Calculated properties

reaction MoHCp(CO)3* → MoHCp(CO)2* + CO* on Mo(110) precovered with 9.1 NH per nm², 1.75 nm² cell by optB88-vdW//rev-vdW-DF2 (remark: the same calculation in rev-vdW-DF2 missed its lab check on clean surfaces' barriers; the layer has a lower arrangement that the search missed) => energy of the transition state relative to the gas-phase reactant -3.71 eV, energy of the transition state less that on the clean surface, both relative to the gas 1.50 eV